optB88-vdW//rev-vdW-DF2 gives the reaction dmap* → CH3N(CH3)CH2C(CH3)O* + H* on Ni/Si-terminated NiSi(111) precovered with 10.4 O per nm² (1.16 nm² cell, dmap: 1-dimethylamino-2-propoxide) (remark: the same calculation in rev-vdW-DF2 missed its lab check on clean surfaces' barriers; the surface itself rearranges; the layer rearranges into a lower form than its reference; the layer has a lower arrangement that the search missed; the search may have missed a lower arrangement of the layer; may include a further rebuilding of the surface) an activation barrier for the back reaction starting from separately adsorbed products of 1.92 eV.
RPBE//rev-vdW-DF2 predicts that NH(ads) → H(ads) + N(ads) on Mo(110) at 7.1 nm⁻² NH precoverage (lateral cell area: 1.12 nm²) (remark: the layer has a lower arrangement that the search missed; the layer rearranges into a higher form than its reference, and a lower one may exist; the search may have missed a lower arrangement of the layer) has an activation barrier for the back reaction starting from separately adsorbed products of 1.39 eV and a transition-state energy relative to that on the clean surface, both referenced to the gas phase of 0.51 eV.
rev-vdW-DF2 predicts that the reaction Al(CH3)3* → Al(CH3)2* + CH3* on Al/Ni-terminated NiAl(110) precovered with 7.5 Cl per nm² (lateral cell area: 0.94 nm²) (remark: this method missed its lab check on clean surfaces' barriers; the layer rearranges into a higher form than its reference, and a lower one may exist) has an activation barrier for the back reaction starting from separately adsorbed products of 1.23 eV.
RPBE//rev-vdW-DF2 predicts that NH2* → NH* + H* on N-precovered, Si-terminated tetragonal MoSi2(112) (9.7 N/nm²) (lateral cell area: 1.24 nm²) (remark: the surface itself rearranges; the layer rearranges into a lower form than its reference; the layer has a lower arrangement that the search missed; the barrier may be too high, as the path starts above the reactants' lowest state; may include a further rebuilding of the surface; the barrier may be too low, as DFT didn't follow the whole path) has an activation barrier for the back reaction starting from separately adsorbed products of 2.52 eV.